Computed values

## Ta2Si (#140), r2SCAN structure
LAK results
Sharvin conductance per unit area through the (001) plane: 0.522 ×10¹⁵ S/m²
Sharvin conductance per unit area through the (100) plane: 0.420 ×10¹⁵ S/m²
Sharvin conductance per unit area through the (110) plane: 0.429 ×10¹⁵ S/m²
Sharvin conductance per unit area through the (101) plane: 0.479 ×10¹⁵ S/m²
Sharvin conductance per unit area through the (111) plane: 0.482 ×10¹⁵ S/m²

## a-InGaZnO4, Zn atom (bonded to 3 O and 1 H; to 4 O without the defect; 1.67 Å from the defect) at an O vacancy holding one H (charge +1; as H on metal; the missing O was bonded to 2 Ga and 1 Zn; nearest metals Zn at 2.2 Å, Ga at 2.2 Å, Ga at 2.4 Å, Zn at 2.8 Å and Ga at 3.2 Å)
LAK on r2SCAN geometries results
remark: such values missed their lab check; a learned potential made the glass
⁶⁷Zn NQCC (C_Q): 18.8 MHz

## Ir(100) with one Ir atom 3.8 Å below the surface replaced by I
BEEF-vdW on rescaled rev-vdW-DF2 geometries results
remark: the same calculation in rev-vdW-DF2 missed its lab check on pure metals; the real surface reconstructs, unlike this one
ΔE for host + HI(g) → host with I replacing one Ir + ½ H2(g) + Ir(s): 4.47 eV

## gaseous Ge(dmamp)2, name: bis(1-dimethylamino-2-methyl-2-propoxo)germanium
ωB97X-D3(BJ) results
zero-point energy: 10.995 eV

## amorphous multicomponent oxide with In, Ga and Zn cations in a mole ratio of 1:2:1, O atom (bonded to 2 Ga and 1 Zn at 1.84 to 1.94 Å) (the higher in coupling of 2 such), defect-free, quenched sample 4
DFT-r2SCAN results
remark: such values missed their lab check; a learned potential made the glass
¹⁷O C_Q: 5.46 MHz
EFG tensor asymmetry: 0.57

## amorphous multicomponent oxide with In, Ga and Zn cations in a mole ratio of 2:2:1, O atom (bonded to 3 Ga; 3.52 Å from the defect) at interstitial H (charge -1; as a hydroxyl; nearest metals Ga at 2.3 Å, In at 2.5 Å, In at 2.7 Å, In at 2.9 Å and Zn at 3.2 Å)
DFT-r2SCAN results
remark: such values missed their lab check; a learned potential made the glass; metals trap two of the electrons, and in HSE06 such forms are almost never as stable as charge +1
¹⁷O C_Q: 5.71 MHz
EFG tensor asymmetry: 0.59

## pristine AlN(10-10), C atom (in C5H7O2; bonded to O and 2 C, and to N of the surface) of reacted acetylacetone (enol) (split into C5H7O2 (on Al and N) and H (on N)), coverage 1.08 per nm²
PBEsol ΔSCF on r2SCAN+rVV10 geometries results
remark: its lab check passed, but had no case like this; other products may be lower
C 1s XPS binding energy referred to the vacuum level of the surface before adsorption and calibrated to a single measured peak: 291.64 eV

## 6-atom Cu cluster on β-Si3N4(0001) with 6.0 Si-H and 6.0 NH per nm², lowest flat-lying form
r2SCAN+rVV10 results
remark: the flat form isn't level
min. d(Cu–Cu), intracluster: 2.29 angstrom
d_min to surface H: 1.66 angstrom
sum of the Bader charges of the cluster atoms: -0.04 e
Hirshfeld net spin population N↑ − N↓ of the cluster: 0.0 Bohr magnetons
adhesion energy of the cluster to the support, without cluster relaxation energy (positive = attractive): 2.16 eV

## gas-phase reaction SiH(CH3)3 + HI → SiHI(CH3)2 + CH4
transition-state theory with Eckart tunneling on ωB97M-V//ωB97X-D3(BJ) results
remark: this method missed its lab check on rates
log10 of the reaction efficiency k/k_coll at 100 °C in the high-pressure limit: -23.0
log10 of the reaction efficiency k/k_coll at 200 °C in the high-pressure limit: -18.9
log10 of the reaction efficiency k/k_coll at 300 °C in the high-pressure limit: -16.3
log10 of the reaction efficiency k/k_coll at 400 °C in the high-pressure limit: -14.4

## cubic BAs (#216)
DFT-HSE06 results
radial distance R of the 4 nearest As atoms from B: 2.06 angstrom
longitudinal force constant ΦL(B–As) for the 4 As atoms nearest to B: 8.9 eV/Å²

## bare Al(111), surface Al atom (bonded to 9 Al, and to Cl and Mo of the adsorbate; 0.1 Å above the adsorbate-free surface's top heavy atom) beside the adsorbed product of the step MoOCl4 → MoOCl3* + Cl*, coverage 0.91 per nm²
r2SCAN on r2SCAN+rVV10 geometries results
remark: the product may have lower forms
ground-state QTAIM charge of Al: 0.31 e
final-state partial charge on Al from Bader analysis, including the charge of the core hole: -1.09 e

## wet-etch step in which aqueous HF2⁻ cleaves the SiC or SiCO model cluster Si(CH2SiH3)2(OH)-CH2SiH3 at the Si-C bond, 3 further explicit waters, etchant at 1 mol/L, associative path
ωB97M-V/C-PCM//B3LYP-D4 results
remark: this method missed its lab check; the change with temperature is unreliable
log₁₀(k_TST/s⁻¹) per bond (80 °C, [etchant] = 1 M): -10.6

## the gas-phase dissociative electron attachment e⁻ + ZrCl2(OEt) → ZrCl2 + OEt⁻
ωB97M-V//ωB97X-D3(BJ) results
remark: not checked against measurements
thermochemical threshold at 0 K: 3.68 eV

## D022-TiGa3, r2SCAN structure
r2SCAN + Boltzmann transport with a constant mean free path results
remark: this method missed its lab check; a component's sign depends on the scattering that is assumed
ordinary Hall coefficient R0 at 295 K in a weak field parallel to a (negative for electron-like carriers): 2.04 ×10⁻¹⁰ m³/C
low-field ordinary Hall coefficient RH at 295 K for B ∥ c: 2.58 ×10⁻¹⁰ m³/C
direction-averaged ordinary low-field Hall coefficient RH at 295 K (negative for electrons): 2.22 ×10⁻¹⁰ m³/C

## a-Ga2O3, Ga atom (bonded to 4 O; to 5 O without the defect; 2.48 Å from the defect) at an O vacancy (charge 0; the missing O was bonded to 3 Ga; nearest metals Ga at 1.5 Å, Ga at 1.6 Å, Ga at 2.5 Å, Ga at 3.3 Å and Ga at 3.3 Å)
DFT-r2SCAN results
remark: such values missed their lab check; a learned potential made the glass; the sign means little, as η is near 1
⁷¹Ga quadrupolar coupling constant C_Q: -17.9 MHz
EFG tensor asymmetry: 0.93

## RhCl(CO)2* → RhCl(CO)* + CO* on Si-terminated RhSi(011) (MnP type, lattice parameters b < a < c)
rev-vdW-DF2 results
remark: this method missed its lab check; it probably has a faster way to split; DFT didn't follow the whole path
Ea from the adsorbed reactant: 0.51 eV
transition-state level on the energy profile, with the gas-phase reactant as zero: -3.01 eV